First-principles data

Formula & Symmetry & System & Theory & E_surf of the energetically preferred (100) termination in the Sc-rich limit [J/m²] & (100) work function (most stable termination, Sc-rich limit) [eV] \\
\hline
Sc5Si2Te2 & #64 & face: (1 0 0), rich: Sc & r2SCAN & 0.41 & 3.77 \\
ScHf4TaGe4 & #83 & face: (1 0 0), rich: Sc & r2SCAN & 1.36 & 3.94 \\